First-principles data

compound & symmetry & case & theory & remark & result \\
\hline
SrCa$_2$Au & P4/mmm & neutral Sr vacancy (V$_{\mathrm{Sr}}$), 32-atom cell & r²SCAN+SOC & - & DOS within ~0.4 eV of E$_F$ 0.875 states/eV per atom \\
CaTiN2 & Pmmn & (100) surface, 9.0 Å film & DFT-r2SCAN & - & theoretical minimum direct band gap 1.749 eV \\
Cu$_2$CdGeTe$_4$ & I$\bar{4}$2m & Sc substitutional on Cd (Sc$_{\mathrm{Cd}}$), 1 in 4 & DFT-HSE06 & doubtful & total spin magnetic moment of the cell 0.500 μB; maximum local spin moment 0.146 μB \\
Ca$_3$STe$_2$ & P$\bar{3}$m1 & - & DFT-HSE06 & - & theoretical minimum direct band gap 3.229 eV \\